Simulation summary

Calculations on hexagonal Ba2Sr3Al5Sn (P-6m2) with DFT (r2SCAN) yield a single-crystal elastic constant C11 of 68.0 GPa, a single-crystal elastic constant C12 of 23.5 GPa, a single-crystal elastic constant C13 of 18.6 GPa, a single-crystal elastic constant C33 of 68.4 GPa and a single-crystal elastic constant C44 of 24.6 GPa.

Calculations on hexagonal Sc3Pd2Zn3 (P-62m) with DFT (r2SCAN) yield a single-crystal elastic constant C11 of 130 GPa, a single-crystal elastic constant C12 of 75.6 GPa, a single-crystal elastic constant C13 of 78.7 GPa, a single-crystal elastic constant C33 of 115 GPa and a single-crystal elastic constant C44 of 38.6 GPa.

Calculations on rhombohedral Cs2KNpF6 (R-3m) with DFT (r2SCAN) yield a magnetic moment on the neptunium atom of 3.41 Bohr magnetons.

Calculations on tetragonal TlCu2TeSe (I4mm) with DFT (r2SCAN) yield a minimum Cu–Se interatomic distance of 2.46 Å, a minimum Cu–Te interatomic distance of 2.61 Å and a minimum Tl–Se interatomic distance of 3.32 Å.

Calculations on K2SCl4 (I4/mmm) with r²SCAN+rVV10 shifted to the HSE06 gap yield a RI at 589 nm (polarization ⊥ c) of 2.12 and an index of refraction for c-polarized light (589 nm) of 1.58.

Calculations on orthorhombic RaNiF4 (Cmc2_1) with r²SCAN+U yield a Neel temperature of 58 K, a mean-field ordering temperature of 143 K, a paramagnetic Curie–Weiss temperature of -149 K, a spin-wave bandwidth of 37 meV and a speed of the fastest magnons of 16 km s⁻¹.

Calculations on tetragonal CaMg4Ga2 (P4_2/mnm) with DFT (r2SCAN) yield a ρλ figure of merit along the worst transport axis of 23.6 ×10⁻¹⁶ Ω m².

With r²SCAN+U, we obtain for orthorhombic Mn2FeO5 (Cmcm) a bulk modulus of 167 GPa.

With r²SCAN+rVV10, we obtain for Ba2LaS3 (C2/m) an interband part of Im ε(ω) at a photon energy of 0.5 eV of 1.3, an interband part of Im ε(ω) at a photon energy of 0.75 eV of 0.57, an interband part of Im ε(ω) at a photon energy of 1 eV of 0.36, an interband part of Im ε(ω) at a photon energy of 1.25 eV of 0.25, an interband part of Im ε(ω) at a photon energy of 1.5 eV of 0.58 and an interband part of Im ε(ω) at a photon energy of 2 eV of 0.80.

With r²SCAN+rVV10, we obtain for monoclinic Rb(NH3)2Se (C2/c) a formation energy of -0.5 eV atom⁻¹.

Calculations on tetragonal Ca8SnBi5 (I-4) with r²SCAN+rVV10 yield a DOS at E_F of 0.12 per eV per atom.

With DFT (r2SCAN), we obtain for TiMo (Cmmm) a DOS at E_F of 1.09 per eV per atom.

With DFT (r2SCAN), we obtain for BaLa2In3 (P4/mmm) a ρλ figure of merit along the worst transport axis of 50.9 ×10⁻¹⁶ Ω m².

With DFT (r2SCAN), we obtain for orthorhombic Lu3Cu4Ge4 (Immm) a wavelength of the reflectance dip of 520 nm and a reflectivity at the dip of 44 %.

Calculations on tetragonal HfAl2Ge (I4/mmm) with DFT (r2SCAN) yield a density of states at the Fermi level with spin-orbit coupling of 0.35 per eV per atom.

Calculations on rhombohedral AgTiS2 (R-3m) with DFT (r2SCAN) yield an average volume per atom of 19 Å³/atom.